1. ordered Mg<sub>0.75</sub>Zn<sub>0.25</sub>O (Pm-3m, No. 221): PBE CBM effective mass 0.27 mₑ
2. hcp Mg (P6<sub>3</sub>/mmc, No. 194): PBEsol DOS within ~0.2 eV of E<sub>F</sub> 0.409 states/eV per atom, polarization-averaged intraband plasma energy 7.706 eV, intraband plasma frequency ω<sub>p</sub> (E ∥ ab) 7.555 eV, ω<sub>p</sub> ∥ c 8.000 eV, ρ × λ (directional average) 9.481 10⁻¹⁶ Ω m², basal-plane ρλ 9.732 10⁻¹⁶ Ω m²
3. B2 YAu (Pm-3m): PBEsol bulk elastic modulus 96 GPa
4. MoAl2 (P6/mmm): PBEsol θ<sub>D</sub> from the mean sound velocity 489.2 K
5. Hg (P6/mmm, No. 191): PBE (remark: without LO-TO splitting) maximum zone-center phonon frequency (no LO-TO splitting) 50 cm-1
6. hexagonal VB<sub>2</sub>: r²SCAN phonon contribution to the basal-plane electrical resistivity at room temperature 9.286 μΩ·cm, ρ<sub>c</sub> (phonon-limited, 300 K) 6.509 μΩ·cm, λ<sub>ep</sub> 0.319, electron mean free path (EMFP) at room temperature 9.443 nm; vs observed: resistivity = 16 μΩ cm (AlB2 type, 293 K), resistivity = 13 μΩ cm
7. antiperovskite Sc<sub>3</sub>InC (Pm-3m, No. 221): PBEsol (remark: doubtful) DOS within ~0.2 eV of E<sub>F</sub> 0.154 states/eV per atom
8. AlB2-type TiB<sub>2</sub> (P6/mmm, No. 191): PBEsol bulk elastic modulus 265 GPa; vs observed: bulk modulus = 246 GPa (ceramic, average over several tests, plate impact tests)